Simulation summary

| Compound | Space group | Case | Functional | Remark | Result |
|---|---|---|---|---|---|
| InGaAs2 | Amm2 | - | r2SCAN | - | lattice constant a 4.157 Å; lattice constant b 16.65 Å; lattice constant c 11.79 Å |
| Cs3KF4 | Pm-3m | - | rSCAN | doubtful | hole mass (harmonic mean over directions) 1.797 m_e |
| TaW | Cmmm | Fe_{W}, x_Fe = 6.25% | PBEsol | - | density of states within about 0.4 eV of the Fermi level 0.680 states/eV per atom |
| TaNbP2 | Cm | - | PBE | without LO-TO splitting | highest zone-center phonon 416 cm⁻¹ |